DFT results

Q: What does DFT-r2SCAN give for TiGeSi (C2/c)?
A: The plasma frequency ωp is 5.15 eV, the √⟨v_F²⟩ is 6.45 ×10⁵ m/s, the ρ·λ is 12.9 ×10⁻¹⁶ Ω m², the lowest free-carrier plasma energy is 4.96 eV, the maximum plasma frequency is 5.31 eV and the ρλ along the most favorable axis is 11.4 ×10⁻¹⁶ Ω m².

Q: What does DFT-r2SCAN give for Sc6As2P3Se (C2/m)?
A: The Sc 3d projected DOS at the Fermi level (states/eV per Sc atom) is 0.28, the As 4s projected DOS at the Fermi level (states/eV per As atom) is 0.001, the As 4p projected DOS at the Fermi level (states/eV per As atom) is 0.055, the P 3p projected DOS at the Fermi level (states/eV per P atom) is 0.044 and the Se 4p projected DOS at the Fermi level (states/eV per Se atom) is 0.041.

Q: What does r²SCAN+rVV10 give for Tl3YAc2S6 (C2/m)?
A: The energy spacing of the two uppermost valence bands is 0.98 eV.

Q: What does DFT-r2SCAN give for BaMg9Ag2 (I4_1/amd)?
A: The nearest-neighbour Mg–Ag distance is 2.90 Å and the nearest-neighbour Ba–Mg distance is 3.80 Å.

Q: What does DFT-r2SCAN give for MnCoPdAl (F-43m)?
A: The nearest-neighbour Co–Al distance is 2.58 Å, the nearest-neighbour Mn–Co distance is 2.58 Å and the nearest-neighbour Mn–Pd distance is 2.58 Å.

Q: What does r²SCAN+rVV10 give for Ta4S9Br8 (I4mm)?
A: The shortest S–S bond length is 2.06 Å, the nearest-neighbour Ta–S distance is 2.46 Å and the nearest-neighbour Ta–Br distance is 2.48 Å.

Q: What does DFT-r2SCAN give for Nb6Mo5Pd (Immm)?
A: The 450 nm reflectance is 57 %, the 550 nm reflectance is 63 %, the 633 nm reflectance is 69 % and the 650 nm reflectance is 69 %.

Task: estimate the r²SCAN+rVV10 result for Li2ThSnBr8 (P-1).
Answer: effective mass of electrons 2.20 mₑ